Within PBE, rock-salt SrSe is found to have a net spin moment of 0.00 μB per atom. RhOCl2 (P42/mcm) was studied in r2SCAN+rVV10, where its net spin moment equals 0.00 μB per atom. tetragonal ThZrO$_{4}$ (P$\bar{4}$m2) was studied in r²SCAN, where its net spin moment equals 0.00 μB per atom. Within r²SCAN, orthorhombic Li$_{7}$Ti$_{10}$Ni$_{11}$Al$_{11}$ (Pmm2) (remark: the magnetic order is undecided) is found to have a net spin moment of 0.02 μB per atom. half-Heusler HfIrAs (F-43m) was studied in r²SCAN, where its net spin moment equals 0.00 μB per atom. Within r²SCAN, tetragonal ScNi$_{4}$As$_{2}$ (P4$_{2}$/mnm) is found to have a net spin moment of 0.00 μB per atom. Within r²SCAN, hexagonal Ni$_{2}$Ge (P$\bar{6}$2m) is found to have a net spin moment of 0.00 μB per atom. orthorhombic Mn$_{2}$SnSe$_{2}$S$_{2}$ (Cmmm) was studied in r²SCAN, where its net spin moment equals 0.00 μB per atom. Within r²SCAN, rhombohedral NaMoTe$_{2}$ (R$\bar{3}$m) is found to have a net spin moment of 0.00 μB per atom. Within r²SCAN, orthorhombic Zr$_{2}$BeN (Cmcm) is found to have a net spin moment of 0.00 μB per atom. monoclinic TlAuSe$_{3}$ (C2/c) was studied in r2SCAN+rVV10, where its net spin moment equals 0.00 μB per atom. orthorhombic Li$_{4}$Fe$_{2}$Ti$_{2}$O$_{9}$ (Cmmm) was studied in r2SCAN+U, where its net spin moment equals 0.00 μB per atom.